Computed values

rev-vdW-DF2 run on fully H-covered Si(110) surface (one terminal H per first-layer Si), band of the Mo-Cl stretch of Cl bonded to Mo (mixed with the motion of the slab's own bonds; one mode per cell) at the reacting site after the step Si-H* + MoO2Cl2 → Si-MoO2Cl* + HCl, 1.3 nm² cell (remark: the product may have lower forms) finished: mean bond distance of the stretching bonds = 2.268 angstrom
rev-vdW-DF2 run on β-Si3N4(0001) surface terminated with 6.0 NH2 and 6.0 NH per nm², band of the antisymmetric C-H stretch of CH3 bonded to Si (4 modes per cell) at the reacting site after the step N-H* + SiMe3(NMe2) → N-SiMe2(NMe2)* + CH4, 1.5 nm² cell (remark: the product may have lower forms) finished: mean bond distance of the stretching bonds = 1.103 angstrom
DFT-PBEsol run on amorphous HfO2 surface model (OH coverage = 6.7 nm⁻²), band of the O-H stretch of OH bonded to two Hf (the 3rd highest in wavenumber of 3 such; one mode per cell), 1.2 nm² cell (remark: one small patch, and a learned potential made the glass) finished: mean bond distance of the stretching bonds = 0.977 angstrom
DFT-PBEsol run on otherwise hydrogen-terminated Ge(110) surface, band of the Si-H stretch of SiH3 bonded to Si (2 modes per cell) at the reacting site after the step Si2H6(g) → Si2H5* + H* (at two bonded surface atoms (bare Ge and bare Ge)), 1.4 nm² cell (remark: the product may have lower forms) finished: mean bond distance of the stretching bonds = 1.501 angstrom
HSE06-D3(BJ) run on AlN(10-10) surface with each top-layer Al capped by one NH2 and each top-layer N by one H, band of the Hf-Cl stretch of Cl bonded to Hf (one mode per cell) at the reacting site after the step N-H* + HfCl4 → N-HfCl3* + HCl, 0.9 nm² cell (remark: the product may have lower forms) finished: mean bond distance of the stretching bonds = 2.352 angstrom
DFT-PBEsol run on clean Ru(0001), band of the Al-Cl stretch of Cl bonded to Al and Ru (one mode per cell) at the reacting site after the step AlCl3 → AlCl2* + Cl*, 1.0 nm² cell (remark: the product may have lower forms) finished: mean bond distance of the stretching bonds = 2.283 angstrom
rev-vdW-DF2 run on Q³ α-cristobalite SiO2(101) surface (4.9 SiOH nm⁻²), band of the Mo-C stretch of C bonded to Mo and O (the lower in wavenumber of 2 such; one mode per cell) at the reacting site after the step Mo(CO)6 → Mo(CO)5* + CO, 1.6 nm² cell (remark: the product may have lower forms) finished: mean bond distance of the stretching bonds = 2.041 angstrom
DFT-PBEsol run on bare Cu(111), band of the Cu-S stretch of S bonded to C and two Cu (mixed with the skeletal bend at S bonded to C and two Cu; skeletal bend at CH2 bonded to C and S; one mode per cell) at the reacting site after the step EtSH → SEt* + H* (EtSH dissociates at a bond to H), 0.9 nm² cell (remark: the product may have lower forms) finished: mean bond distance of the stretching bonds = 2.227 angstrom